InGaZnO₄ (amorphous, low density, 5.24 g/cm³), Zn atom (bonded to 4 O; 3.18 Å from the defect) at interstitial H (charge -1; as a hydroxyl; nearest metals Zn at 2.5 Å, In at 2.7 Å, Zn at 2.7 Å, Ga at 3.0 Å and Zn at 3.2 Å)
functional: DFT-r2SCAN
remark: such values missed their lab check; a learned potential made the glass; metals trap two of the electrons, and in HSE06 such forms are almost never as stable as charge +1; includes a lasting rearrangement of the glass
quadrupole coupling C_Q of ⁶⁷Zn: 18.2 MHz
field-gradient asymmetry η: 0.31

amorphous multicomponent oxide with In, Ga and Zn cations in a mole ratio of 1:1:2, Zn atom (bonded to 4 O; 2.94 Å from the defect) at an O vacancy holding one H (charge +1; as H on metal; the missing O was bonded to 1 In and 2 Zn; nearest metals Zn at 1.8 Å, In at 2.0 Å, Zn at 2.8 Å, Zn at 2.9 Å and Zn at 3.0 Å)
functional: LAK on r2SCAN geometries
remark: such values missed their lab check; a learned potential made the glass
quadrupole coupling C_Q of ⁶⁷Zn: -20.4 MHz

a-In-Zn-O (cation ratio In:Zn = 1:2), Zn atom (bonded to 4 O; 3.88 Å from the defect) at an O vacancy (charge +2; the missing O was bonded to 3 In and 2 Zn; nearest metals Zn at 2.2 Å, In at 2.4 Å, In at 2.4 Å, Zn at 2.4 Å and In at 2.6 Å)
functional: HSE06 on r2SCAN geometries
remark: such values missed their lab check; a learned potential made the glass
quadrupole coupling C_Q of ⁶⁷Zn: 24.0 MHz

amorphous In-Ga-Zn oxide (In:Ga:Zn = 2:1:1), Zn atom (bonded to 4 O; 3.36 Å from the defect) at interstitial H (charge -1; as H on metal; nearest metals Zn at 1.6 Å, Zn at 1.7 Å, In at 2.6 Å, Ga at 2.9 Å and Zn at 3.2 Å)
functional: DFT-r2SCAN
remark: such values missed their lab check; a learned potential made the glass; usually not the lowest form at this charge; includes a lasting rearrangement of the glass
quadrupole coupling C_Q of ⁶⁷Zn: 16.3 MHz
field-gradient asymmetry η: 0.22

amorphous multicomponent oxide with In, Ga and Zn cations in a mole ratio of 3:1:2, Zn atom (bonded to 4 O; 2.66 Å from the defect) at interstitial H (charge +1; as a hydroxyl; nearest metals Zn at 2.5 Å, In at 2.5 Å, Zn at 2.7 Å, In at 2.8 Å and Ga at 3.5 Å)
functional: LAK on r2SCAN geometries
remark: such values missed their lab check; a learned potential made the glass; includes a lasting rearrangement of the glass
quadrupole coupling C_Q of ⁶⁷Zn: -18.7 MHz

amorphous In-Ga-Zn oxide (In:Ga:Zn = 1:3:6), Zn atom (bonded to 4 O; to 5 O without the defect; 2.01 Å from the defect) at an O vacancy (charge 0; the missing O was bonded to 1 Ga and 3 Zn; nearest metals Zn at 1.5 Å, Ga at 1.5 Å, Zn at 2.0 Å, Zn at 2.3 Å and Zn at 3.4 Å)
functional: DFT-r2SCAN
remark: such values missed their lab check; a learned potential made the glass
quadrupole coupling C_Q of ⁶⁷Zn: 31.0 MHz
field-gradient asymmetry η: 0.34

a-Ga-Zn-O (cation ratio Ga:Zn = 1:5), Zn atom (bonded to 4 O; 3.47 Å from the defect) at an O vacancy (charge +2; the missing O was bonded to 1 Ga and 3 Zn; nearest metals Zn at 2.1 Å, Zn at 2.2 Å, Zn at 2.3 Å, Ga at 2.4 Å and Zn at 3.5 Å)
functional: DFT-r2SCAN
remark: such values missed their lab check; a learned potential made the glass; includes a lasting rearrangement of the glass
quadrupole coupling C_Q of ⁶⁷Zn: 22.1 MHz
field-gradient asymmetry η: 0.20

amorphous Ga-Zn oxide (Ga:Zn = 5:1), Zn atom (neighbours O at 1.86, 1.94 and 1.95 Å; nearest metal Ga at 3.13 Å; 2.93 Å from the defect) at interstitial H (charge +1; as a hydroxyl; nearest metals Ga at 2.5 Å, Ga at 2.5 Å, Zn at 2.6 Å, Zn at 2.9 Å and Ga at 3.1 Å)
functional: LAK on r2SCAN geometries
remark: such values missed their lab check; a learned potential made the glass
quadrupole coupling C_Q of ⁶⁷Zn: 44.2 MHz
field-gradient asymmetry η: 0.60

a-In-Zn-O (cation ratio In:Zn = 1:3), Zn atom (bonded to 5 O at 1.97 to 2.17 Å), pristine, quenched model 1
functional: r2SCAN with semicore states
remark: such values missed their lab check; a learned potential made the glass
quadrupole coupling C_Q of ⁶⁷Zn: 14.0 MHz

amorphous multicomponent oxide with In, Ga and Zn cations in a mole ratio of 1:2:1, Zn atom (bonded to 4 O; 2.42 Å from the defect) at interstitial H (charge +1; as a hydroxyl; nearest metals Zn at 2.4 Å, Zn at 2.5 Å, Zn at 2.7 Å, Ga at 3.1 Å and Ga at 3.1 Å)
functional: LAK on r2SCAN geometries
remark: such values missed their lab check; a learned potential made the glass
quadrupole coupling C_Q of ⁶⁷Zn: -24.4 MHz

amorphous multicomponent oxide with In, Ga and Zn cations in a mole ratio of 5:1:6, Zn atom (neighbours O at 1.98, 2.07, 2.08 and 2.15 Å; H at 1.75 Å; nearest metal In at 2.97 Å; 1.75 Å from the defect) at an O vacancy holding two H (charge 0; as two H on metals; the missing O was bonded to 2 In and 1 Ga; nearest metals Ga at 1.8 Å, In at 2.1 Å, Zn at 3.0 Å, In at 3.2 Å and Zn at 3.4 Å)
functional: DFT-r2SCAN
remark: such values missed their lab check; a learned potential made the glass; includes a lasting rearrangement of the glass
quadrupole coupling C_Q of ⁶⁷Zn: -5.2 MHz
field-gradient asymmetry η: 0.80

amorphous multicomponent oxide with In, Ga and Zn cations in a mole ratio of 1:3:2, Zn atom (bonded to 4 O; 3.71 Å from the defect) at interstitial H (charge -1; as a hydroxyl; nearest metals Ga at 2.4 Å, Ga at 2.5 Å, Zn at 2.6 Å, Zn at 2.7 Å and In at 2.8 Å)
functional: LAK on r2SCAN geometries
remark: such values missed their lab check; a learned potential made the glass; metals trap two of the electrons, and in HSE06 such forms are almost never as stable as charge +1
quadrupole coupling C_Q of ⁶⁷Zn: -16.2 MHz

a-In-Zn-O (cation ratio In:Zn = 1:5), Zn atom (bonded to 4 O; 3.99 Å from the defect) at an O vacancy holding one H (charge +1; as H on metal; the missing O was bonded to 4 Zn; nearest metals Zn at 1.9 Å, Zn at 2.0 Å, Zn at 2.0 Å, Zn at 2.8 Å and Zn at 3.1 Å)
functional: HSE06 on r2SCAN geometries
remark: such values missed their lab check; a learned potential made the glass
quadrupole coupling C_Q of ⁶⁷Zn: 24.8 MHz

amorphous multicomponent oxide with In, Ga and Zn cations in a mole ratio of 3:1:1, Zn atom (bonded to 4 O; 3.46 Å from the defect) at an O vacancy holding two H (charge 0; as two H on metals; the missing O was bonded to 1 In and 3 Zn; nearest metals Zn at 1.9 Å, Zn at 2.1 Å, In at 2.1 Å, Zn at 2.8 Å and Zn at 3.3 Å)
functional: LAK on r2SCAN geometries
remark: such values missed their lab check; a learned potential made the glass
quadrupole coupling C_Q of ⁶⁷Zn: 46.7 MHz

amorphous multicomponent oxide with In, Ga and Zn cations in a mole ratio of 4:2:3, Zn atom (bonded to 5 O; 3.83 Å from the defect) at interstitial H (charge -1; as H on metal; nearest metals Zn at 1.6 Å, In at 1.9 Å, In at 2.4 Å, In at 3.1 Å and In at 3.2 Å)
functional: DFT-r2SCAN
remark: such values missed their lab check; a learned potential made the glass; usually not the lowest form at this charge; includes a lasting rearrangement of the glass
quadrupole coupling C_Q of ⁶⁷Zn: 13.8 MHz
field-gradient asymmetry η: 0.60

amorphous multicomponent oxide with In, Ga and Zn cations in a mole ratio of 3:2:1, Zn atom (bonded to 4 O; 2.36 Å from the defect) at an O vacancy holding one H (charge -1; as H on metal; the missing O was bonded to 2 In, 1 Ga and 1 Zn; nearest metals Ga at 2.1 Å, In at 2.1 Å, Zn at 2.4 Å, In at 2.5 Å and In at 3.6 Å)
functional: LAK on r2SCAN geometries
remark: such values missed their lab check; a learned potential made the glass; metals trap two of the electrons, and in HSE06 such forms are almost never as stable as charge +1; includes a lasting rearrangement of the glass
quadrupole coupling C_Q of ⁶⁷Zn: 18.6 MHz